Formula; Case; Functional; Remark; Net Pt growth per cycle (200 °C) [atoms/nm²]
thermal atomic layer deposition of Pt on Pt(111) from PtF₆ and (CH₃)₃CNH₂, with PtF₆ dosed first; doses: 10 Pa for 2 s then 100 Pa for 10 s, with 5 s purges; a mean-field microkinetic model on r²SCAN+rVV10//rev-vdW-DF2 (worse than guessing on published processes); "this model missed its lab check; no growth of Pt; that may be false, as this functional puts deposition too far uphill"; 0.00